the gas-phase ion-pair formation e⁻ + CoFCl(tmeda) → CoCl(tmeda)⁺ + F⁻ + e⁻, tmeda: tetramethylethylenediamine | B2GP-PLYP-D3(BJ)//ωB97X-D3(BJ) (remark: not checked against measurements) | thermochemical threshold energy at 0 K 7.24 eV
F⁻ + NbF2Cl2⁺ ion-pair channel of gas-phase NbF3Cl2 under electron impact | CCSD(T)//ωB97X-D3(BJ) (remark: not checked against measurements) | thermochemical threshold energy at 0 K 9.57 eV
gas-phase ion-pair formation e⁻ + RuH(hfac)(CO)2 → Ru(hfac)(CO)2⁺ + H⁻ + e⁻, hfac: hexafluoroacetylacetonato | B2GP-PLYP-D3(BJ)//ωB97X-D3(BJ) (remark: not checked against measurements) | thermochemical threshold energy at 0 K 10.98 eV
F⁻ + ZrF3(OH2)⁺ ion-pair channel of gas-phase ZrF4(OH2) under electron impact | CCSD(T)//ωB97X-D3(BJ) (remark: not checked against measurements) | thermochemical threshold energy at 0 K 9.70 eV
gas-phase dissociative ionization e⁻ + Cr(CO)4(CNMe) → Cr(CO)4⁺ + CNMe + 2 e⁻, CNMe: methyl isocyanide | B2GP-PLYP-D3(BJ)//ωB97X-D3(BJ) (remark: this method's mean absolute error is over its lab check's limit; a ground state's spin is unsure) | thermochemical threshold energy at 0 K 10.01 eV
gas-phase dissociative ionization e⁻ + TiCp(OMe) → TiCp⁺ + OCH3 + 2 e⁻ | CCSD(T)//ωB97X-D3(BJ) (remark: not checked against measurements) | thermochemical threshold energy at 0 K 10.77 eV
gas-phase dissociative ionization e⁻ + Ta(CH2SiMe3)Cl4 → TaCl4 + CH2SiMe3⁺ (rearranged) + 2 e⁻ | ωB97M-V//ωB97X-D3(BJ) (remark: not checked against measurements) | thermochemical threshold energy at 0 K 8.89 eV
gas-phase dissociative ionization e⁻ + Co(CO)(NO)(NCMe) → Co(CO)(NO) + MeCN⁺ + 2 e⁻, NCMe: acetonitrile | CCSD(T)//ωB97X-D3(BJ) (remark: not checked against measurements; some of this molecule's thresholds have a large triples correction) | thermochemical threshold energy at 0 K 13.55 eV
the gas-phase ion-pair formation e⁻ + MoO2(NEtMe) → MoO(NEtMe)⁺ + O⁻ + e⁻ | CCSD(T)//ωB97X-D3(BJ) (remark: not checked against measurements; some of this molecule's thresholds have a large triples correction) | thermochemical threshold energy at 0 K 12.52 eV
gas-phase ion-pair formation e⁻ + TeMe(NHtBu) → Te(NHtBu)⁺ + CH3⁻ + e⁻ | B2GP-PLYP-D3(BJ)//ωB97X-D3(BJ) (remark: not checked against measurements; a ground state's spin is unsure) | thermochemical threshold energy at 0 K 9.54 eV
the gas-phase dissociative ionization e⁻ + Mo(vtms)(CO)5 → Mo(CO)5 + SiMe3(vinyl)⁺ + 2 e⁻, vtms: vinyltrimethylsilane | ωB97M-V//ωB97X-D3(BJ) (remark: not checked against measurements) | thermochemical threshold energy at 0 K 10.35 eV
the gas-phase dissociative ionization e⁻ + PMe2(SiMe3) → PMe2⁺ + SiMe3 + 2 e⁻ | CCSD(T)//ωB97X-D3(BJ) (remark: not checked against measurements) | thermochemical threshold energy at 0 K 11.04 eV